Calculated properties

a collision-limit estimate on PBE0-D3(BJ) gives the gas-phase reaction Sn(NH2)(NMe2)3 → Sn(NH2)(NMe2)2 + NMe2 (remark: not checked against measurements) a log10 of an upper bound on the high-pressure rate constant in s⁻¹ at 200 °C of -3.4, a log10 of an upper bound on the high-pressure rate constant in s⁻¹ at 300 °C of 0.7 and a log10 of an upper bound on the high-pressure rate constant in s⁻¹ at 400 °C of 3.6.

a collision-limit estimate on ωB97M-V//PBE0-D3(BJ) gives the gas-phase reaction AsMe2(NCO) → AsMe2 + NCO (remark: not checked against measurements) a log10 of an upper bound on the high-pressure rate constant in s⁻¹ at 200 °C of -18.8, a log10 of an upper bound on the high-pressure rate constant in s⁻¹ at 300 °C of -12.3 and a log10 of an upper bound on the high-pressure rate constant in s⁻¹ at 400 °C of -7.8.

a collision-limit estimate on ωB97M-V//PBE0-D3(BJ) gives the gas-phase reaction Ag(dmae) → Ag + dmae (dmae: 2-dimethylaminoethoxo) (remark: not checked against measurements) a log10 of an upper bound on the high-pressure rate constant in s⁻¹ at 200 °C of -7.8, a log10 of an upper bound on the high-pressure rate constant in s⁻¹ at 300 °C of -3.5 and a log10 of an upper bound on the high-pressure rate constant in s⁻¹ at 400 °C of -0.4.

a collision-limit estimate on r2SCAN-D4//PBE0-D3(BJ) gives the gas-phase reaction W(SiMe3)Cl5 → WCl5 + SiMe3 (remark: not checked against measurements; spin-orbit coupling is treated only roughly) a log10 of an upper bound on the high-pressure rate constant in s⁻¹ at 200 °C of 5.2, a log10 of an upper bound on the high-pressure rate constant in s⁻¹ at 300 °C of 7.6 and a log10 of an upper bound on the high-pressure rate constant in s⁻¹ at 400 °C of 9.2.

a collision-limit estimate on ωB97M(2)//PBE0-D3(BJ) predicts that the gas-phase reaction Sc(NCO)3 → Sc(NCO)2 + NCO (remark: not checked against measurements) has a log10 of an upper bound on the high-pressure rate constant in s⁻¹ at 200 °C of -37.4, a log10 of an upper bound on the high-pressure rate constant in s⁻¹ at 300 °C of -27.6 and a log10 of an upper bound on the high-pressure rate constant in s⁻¹ at 400 °C of -20.7.

a collision-limit estimate on PBE0-D3(BJ) predicts that the gas-phase reaction Fe(cod)(CO)3 → Fe(cod)(CO)2 + CO (cod: 1,5-cyclooctadiene) (remark: not checked against measurements) has a log10 of an upper bound on the high-pressure rate constant in s⁻¹ at 200 °C of 5.6, a log10 of an upper bound on the high-pressure rate constant in s⁻¹ at 300 °C of 7.9 and a log10 of an upper bound on the high-pressure rate constant in s⁻¹ at 400 °C of 9.5.

a collision-limit estimate on ωB97M-V//PBE0-D3(BJ) predicts that the gas-phase reaction AlEt2Cl → AlEt2 + Cl (remark: not checked against measurements) has a log10 of an upper bound on the high-pressure rate constant in s⁻¹ at 200 °C of -40.8, a log10 of an upper bound on the high-pressure rate constant in s⁻¹ at 300 °C of -30.8 and a log10 of an upper bound on the high-pressure rate constant in s⁻¹ at 400 °C of -23.7.

a collision-limit estimate on ωB97M(2)//PBE0-D3(BJ) predicts that the gas-phase reaction [Mg(iPr)2]2 → 2 Mg(iPr)2 (remark: not checked against measurements) has a log10 of an upper bound on the high-pressure rate constant in s⁻¹ at 200 °C of 8.2, a log10 of an upper bound on the high-pressure rate constant in s⁻¹ at 300 °C of 10.2 and a log10 of an upper bound on the high-pressure rate constant in s⁻¹ at 400 °C of 11.6.